Computed values

* Co adatom on bare NiAl(110): transition-state theory on r2SCAN+rVV10 (remark: this method missed its lab check on barriers) adatom hop rate per path along the easy diffusion direction at 25 °C 4800 s⁻¹, adatom hop rate per path along the easy diffusion direction at 100 °C 290000 s⁻¹, adatom hop rate per path along the easy diffusion direction at 250 °C 3e+07 s⁻¹, adatom hop rate per path along the easy diffusion direction at 400 °C 4.1e+08 s⁻¹